DFT results

* α-quartz SiO<sub>2</sub> in P3<sub>2</sub>21, (0001) biaxial strain, ε = +1.2%: non-SCC DFTB (tight binding) strain energy 0.837 meV/atom, average in-plane stress (σ<sub>xx</sub> + σ<sub>yy</sub>)/2 (tensile > 0) 0.878 GPa
* trigonal ordered HgS<sub>0.25</sub>Se<sub>0.25</sub>Te<sub>0.5</sub> in P3m1, under uniaxial strain of +2.4% in the [0001] direction, other dimensions fixed: PET-OMAD-S (machine-learned potential) strain energy 4.272 meV/atom, uniaxial stress (+ tensile, − compressive) 1.818 GPa
* cubic ZnTe, -0.8% [001] uniaxial strain: bond-order (force field) strain energy 0.226 meV/atom, uniaxial stress (+ tensile, − compressive) -0.327 GPa
* monoclinic ordered Ba<sub>0.5</sub>Sr<sub>0.5</sub>TiO<sub>3</sub> in Cm, under uniaxial strain of -1.5% in the [010] direction, other dimensions fixed: rigid-ion Morse (force field) (remark: doubtful) strain energy 2.158 meV/atom, uniaxial stress (+ tensile, − compressive) -3.806 GPa
* trigonal Sc<sub>2</sub>GeSb<sub>2</sub>Se<sub>7</sub> in P-3m1, (0001) biaxial strain, ε = +1.5%: rev-vdW-DF2 strain energy 3.321 meV/atom, average in-plane stress (σ<sub>xx</sub> + σ<sub>yy</sub>)/2 (tensile > 0) 1.412 GPa
* Ga6AlP2As5 in R3m, +2% uniaxial strain along [0001], other dimensions held: SevenNet-0 (machine-learned potential) strain energy 3.116 meV/atom, uniaxial stress (+ tensile, − compressive) 2.162 GPa
* trigonal titanium cobalt nickel silicide TiCoNiSi<sub>6</sub> in P3m1, under uniaxial strain of +2% in the [1-100] direction, other dimensions fixed: AM05 strain energy 3.894 meV/atom, uniaxial stress (+ tensile, − compressive) 4.543 GPa
* tetragonal MnFeCo<sub>3</sub>Ni<sub>3</sub> intermetallic in P4mm, +4.5% [001] uniaxial strain: MEAM (force field) strain energy 11.48 meV/atom, uniaxial stress (+ tensile, − compressive) 7.407 GPa
* PbSnO2 in P4/nmm, +0.8% biaxial strain in the (001) plane: PET-OMAD-S+D3(BJ) (machine-learned potential) strain energy 1.064 meV/atom, average in-plane stress (σ<sub>xx</sub> + σ<sub>yy</sub>)/2 (tensile > 0) 1.208 GPa
* CLYC (Cs<sub>2</sub>LiYCl<sub>6</sub>), -2.4% [001] uniaxial strain: PET-OMat-S (machine-learned potential) strain energy 0.750 meV/atom, uniaxial stress (+ tensile, − compressive) -0.344 GPa
* hexagonal La<sub>2</sub>O<sub>3</sub> in P-3m1, under uniaxial strain of +2% in the [0001] direction, other dimensions fixed: GGA-PBE strain energy 2.337 meV/atom, uniaxial stress (+ tensile, − compressive) 2.516 GPa
* tetragonal FePt<sub>2</sub>Ni intermetallic in P4/mmm, -1% [001] uniaxial strain: SevenNet-0 (machine-learned potential) strain energy 0.427 meV/atom, uniaxial stress (+ tensile, − compressive) -0.962 GPa
* hexagonal ZrTi<sub>5</sub> intermetallic in P-6m2, +3% [11-20] uniaxial strain: EAM (force field) strain energy 3.615 meV/atom, uniaxial stress (+ tensile, − compressive) 1.864 GPa
* monoclinic GaAl<sub>2</sub>BP<sub>4</sub> in Pm, +2% biaxial strain in (001), no Poisson relaxation: GGA-PBE strain energy 8.933 meV/atom, average in-plane stress (σ<sub>xx</sub> + σ<sub>yy</sub>)/2 (tensile > 0) 3.799 GPa
* monoclinic ordered InP<sub>0.5</sub>As<sub>0.25</sub>Sb<sub>0.25</sub> in Pm, +1.5% [001] uniaxial strain: r²SCAN strain energy 1.568 meV/atom, uniaxial stress (+ tensile, − compressive) 1.182 GPa
* GeSiN2O in P21, -1% biaxial strain in the (100) plane: GGA-PBE strain energy 2.057 meV/atom, average in-plane stress (σ<sub>xx</sub> + σ<sub>yy</sub>)/2 (tensile > 0) -2.313 GPa